compound; symmetry; case; functional; remark; result
trigonal Al2GaSb3; P3m1; neutral antimony on the aluminum site (site 4 of 4), 36-atom host supercell; DFT (PBEsol); -; "total spin moment m_s of the cell 0.058 μB; highest spin moment of any atom 0.006 μB"
tetragonal ZrSiO4; I41/amd; (110) facet, 4.7-Å-thick slab; HSE06@PBE; -; ionization potential (IP) 9.05 eV
TaSe2; -; antimony on the tantalum site in a sheet, x_Sb = 14.3%; DFT (PBE); -; mean density of states in a window of roughly ±0.4 eV centred on E_F 0.448 states/eV per atom
monoclinic Pd4GeSi3; Pm; -; DFT (PBEsol); -; "calculated density 8.137 g/cc; average nearest-neighbor distance 2.440 Å; unit-cell edge length a 5.591 Å; unit-cell parameter b 3.477 Å; lattice parameter c 6.115 Å; ∠(a, c) of the conventional cell 90.04 degrees"
trigonal ZnCdBeSe3; P3m1; (11-20) facet, 4.0-Å-thick slab; PBEsol+D3(BJ); -; ionization potential (IP) 6.05 eV
TiZrS6; -; 2D sheet; DFT (PBEsol); doubtful; ionization potential (IP) 5.76 eV
trigonal Bi2NiPd; P-3m1; (10-10) facet, 14.7-Å-thick slab; DFT (PBE); -; mean density of states in a window of roughly ±0.2 eV centred on E_F 0.744 states/eV per atom
TaNbN2; Pmm2; -; PET-OMAD-S (machine-learned potential); -; average volume per atom 10.7 Å³ per atom
orthorhombic AlGaAs2; Pmn21; sulfur on the arsenic site (next to 3 Al and 1 Ga), 1 of 16 replaced; r2SCAN meta-GGA; -; "unit-cell edge length a 4.009 Å; unit-cell parameter b 8.039 Å; lattice parameter c 5.664 Å; doped-site bond distance d_avg, averaged over the 4 nearest neighbours 2.466 Å; per-atom volume change ΔV/V_0 -0.025 %"
VSr2O4; -; film, in (001) orientation,, ~13 Å thick; HSE06 hybrid DFT; -; highest spin moment of any atom 0.796 μB
BiSb7Te3Se3; Cm; -; DFT (PBE); -; average volume per atom 31.6 Å³ per atom
monoclinic NiPdGeSi; P21/m; (010) facet, 5.1-Å-thick slab; DFT (PBE); doubtful; mean density of states in a window of roughly ±0.2 eV centred on E_F 0.410 states/eV per atom